1. the aqueous cleavage of the Si-N bond of Si(NH2)(OH)2-NHSiH3 (a cluster model of silicon nitride) by OH⁻, 3 further explicit waters, etchant at 1 mol/L, associative path: ωB97M-V/C-PCM//B3LYP-D4 (remark: this method missed its lab check) Gibbs free energy of association of the separated reactants into the reactant complex at 25 °C -1.3 kJ/mol, first transition-state free energy referenced to the reactants at infinite separation (silicon–oxygen bond formation, 25 °C) 44.9 kJ/mol, free-energy difference at 25 °C (first intermediate, an adduct, minus separated reactants) 16.3 kJ/mol, G_rel of the 2nd TS (H transfer, 25 °C, reference: reactants at infinite separation) 37.8 kJ/mol, relative free energy at 25 °C of the adduct formed as the second intermediate, with the sum of the isolated reactants set to zero 8.0 kJ/mol, Gibbs free energy change at 25 °C from the isolated reactants to the third transition state (transfer of hydrogen) 13.0 kJ/mol
2. fluorinated anatase TiO2 (101) slab with 10.3 F atoms per square nanometre, reaction Ti(CH3)3* + F* + Al(CH3)3(g) → Ti(CH3)4* + AlF(CH3)2(g) at a top Ti atom (originally bonded to 4 O and 2 F), lateral cell area of 1.16 nm²: rev-vdW-DF2//r²SCAN+rVV10 (remark: not checked against measurements; a state may be metastable) ΔE_uptake of the ligand 0.26 eV
3. adatom of hydrogen on the NiSi(111) surface terminated by a mixed nickel–silicon layer, axes b < a < c, 1.3 H atoms/nm², most stable site: rev-vdW-DF2 signed vertical distance of H above the clean slab's top atoms 1.49 Å, d_min(H–Si) 1.51 Å, H Bader charge -0.58 e
4. electron-impact cracking of SnOCl gas to SnO⁺ + Cl + 2e⁻: CCSD(T)//ωB97X-D3(BJ) (remark: not checked against measurements) 0 K thermochemical limit for the reaction 11.46 eV
5. Ru(0001) (clean surface), reaction Ru(cymene)(chd) → C16H21Ru* + H* (by C-H scission; Ru(cymene)(chd) = (1,3-cyclohexadiene)(p-cymene)ruthenium) at a full inhibitor layer of bis(dimethylamino)dimethylsilane (bound by SiMe2(NMe2)2 → SiC6H17N2* + ½ H2; 1.9 per nm²), 1.57 nm² surface unit cell, gas-phase pressure of 10 Pa: transition-state theory on r²SCAN+rVV10 (remark: not checked against measurements; an unconfirmed saddle; the inhibitors move aside, over an unknown barrier; with estimated vibrations) Arrhenius activation energy referenced to the adsorbed state at 250 °C 1.76 eV, log10 of the frequency factor for reaction of the adsorbed molecule in s⁻¹ at 250 °C 12.3, log10 of the surface reaction rate constant relative to the adsorbed state, k in s⁻¹, T = 250 °C -4.6, common logarithm of the rate coefficient for the reverse process (per second) at 250 °C 6.0, log10 of the reaction probability per impingement at T = 250 °C -17.1
6. the reaction CH2NH2* → CH2NH* + H* on Co/Si-terminated CoSi2(110): harmonic transition-state theory on RPBE//rev-vdW-DF2 log10(k1/s⁻¹), forward step, T = 200 °C 6.0, log10(k1/s⁻¹), forward step, T = 300 °C 7.3, log10(k1/s⁻¹), forward step, T = 400 °C 8.2, log10 of the reverse rate constant in s⁻¹ at 300 °C, per site at unit coverages 5.2
7. atomic hydrogen incorporated interstitially just below the (100)-oriented Cu surface, 1.7 H atoms/nm², lowest-energy site within 2.15 Å below the surface: rev-vdW-DF2 frequency ν of the softest of the three localized H modes with the host held fixed 663 1/cm, H vibrational frequency (second highest of three modes, frozen lattice) 669 1/cm, vibrational wavenumber of H in the frozen host (highest of its three modes) 782 1/cm
8. transition state of the gas-phase oxidative addition WCp2 + CH4 → WH(CH3)Cp2, 2-step reaction in the singlet state, step 2: ωB97X-D3(BJ) absolute frequency of the imaginary mode 597 1/cm, Hirshfeld group charge Q of the atoms originating from the first reactant 0.00 e
9. melt-quenched TaN interlayer about 10 Å thick between bcc W(110) electrodes, lowest-energy structure of 3 small-cell samples, stack written from bottom to top, close-packed directions parallel: PBEsol + Landauer transport (remark: the same calculation in r2SCAN missed its lab check on sharp joins of pure metals; a learned potential made the glass) Sharvin-corrected specific resistance 4.93 fΩ m², mean electron reflectance 81.4 %, area-normalised Landauer conductance, G/A 0.1651 ×10¹⁵ S/m²
10. NiSi2 (Fm-3m), substrate-free layer, 0.93 nm thick, parallel to the (111) plane, 9 atomic planes, Si termination top and bottom, bulk-truncated d12(Si–Ni) = 0.78 Å, 300 K, I ∥ [1-21]: r²SCAN (remark: not checked against measurements) Sharvin conductance per unit width 6.02 G₀/nm, ballistic Landauer conductance per cross-sectional area G/A 0.500 ×10¹⁵ S/m², ratio of ballistic conductance per cross-sectional area to that of the bulk 0.874, σ/σ_bulk in the constant relaxation time approximation with τ = τ_bulk 0.969
11. Zn segregated at the Σ5 (210)[001] symmetric tilt grain boundary in fcc Rh, energetically preferred site, 0.81 nm² of boundary area per solute atom: r²SCAN solute-to-nearest-Rh distance for the Zn solute 2.38 Å, net Bader charge of the Zn solute 0.45 e, Voronoi polyhedral volume of the Zn solute atom 14.4 Å3
12. oxidation of the Ge–Ge bond in the Ge model cluster GeH(OH)2-GeH3 by aqueous H2O2, stepwise oxidative pathway, 1 M etchant, 3 added explicit waters: PBE0-D3(BJ)/SMD//B3LYP-D4 (remark: this method missed its lab check; a lower path may exist; ωB97M-V's barriers for Ge and SiGe are far above those from measured etch rates) largest free energy barrier at 25 °C measured from the reactants or any preceding minimum 126.5 kJ/mol, log₁₀(k_TST/s⁻¹) per bond (25 °C, [etchant] = 1 M) -9.4
13. tetragonal (P42/nmc) Hf0.25Zr0.75O2 with Ge on 6.25% of the cation sites, stress-free, one quasi-random Zr23Hf7Ge2O64 cell: r²SCAN+rVV10 (remark: the cell is held, and may deform if free) mean Born dynamical charge of Ge 3.91 e, mean Born dynamical charge of Zr 5.40 e, mean Born dynamical charge of Hf 5.34 e, mean Born dynamical charge of O -2.65 e
14. bare Mo(110), C atom (in C4H4S; bonded to H and 2 C, and to Mo of the surface; C-C 1.43 Å, C-surface Mo 2.59 Å) of reacted thiophene (rearranged), coverage 0.89 per nm²: r²SCAN on r²SCAN+rVV10 geometries (remark: other products may be lower) Q_Bader of C (ground state) -0.17 e, Bader charge on C in the core-hole state, including the charge of the hole -1.25 e, gain in QTAIM electron population of the adsorbate due to the core hole (exaggerates the charge transfer) 0.83
15. amorphous In-Ga-Zn oxide (In:Ga:Zn = 1:3:6), O atom (bonded to 1 In and 3 Zn; 3.52 Å from the defect) at an O vacancy (charge +2; the missing O was bonded to 1 In and 2 Zn; nearest metals In at 2.3 Å, Zn at 2.6 Å, Zn at 2.9 Å, Zn at 2.9 Å and Zn at 3.1 Å): r²SCAN (remark: not checked against measurements; a learned potential made the glass; without the cell's charged background, about 0.2 eV higher per unit of positive charge; with the core hole its sign may differ) O 1s binding energy shift in the initial-state approximation, relative to the O mean in the pristine film 0.19 eV, initial-state O 1s core-level binding energy shift relative to the same atom in the defect-free structure -0.01 eV
16. O-doped wurtzite AlN with O on 12.5% of anion sites and charge-compensating vacancies on 4.17% of cation sites, homogeneous ferroelectric switching via the layered hexagonal (h-BN-like) state, Al46N42O6 supercell, zero external stress: r²SCAN (remark: not checked against measurements) switching barrier Eb 200.5 meV per formula unit, energy of the polarization-reversed state with respect to the starting state, for a fixed dopant arrangement 0.0 meV per formula unit